Computed values

HSE06 hybrid DFT predicts that In2Sc3BN6 [Pm] has a calculated band gap of 2.28 eV.

WC gives antiperovskite AlTi3N (uniaxially strained by +1.2% along [001]) a calculated band gap of 0.00 eV.

r2SCANh predicts that Hg2Cd4S3Se3 [P3m1] (on the lattice of Hg2Zn4S3Se3) has a calculated band gap of 1.22 eV.

r2SCAN+rVV10 predicts that tungsten titanium molybdenum telluride (W2TiMoTe8) [P3m1] (+1.6% strain along [1-100], no Poisson relaxation) has a calculated band gap of 0.00 eV.